Within G0W0 from r2SCAN, MgMoO4 (F-43m) is found to have an offset of the lowest direct bandgap above the fundamental bandgap in one-shot GW before excitonic corrections of 0.15 eV.

Within r2SCAN, Cs3Pd2P4 (Amm2) is found to have a formation energy of -0.53 eV/atom.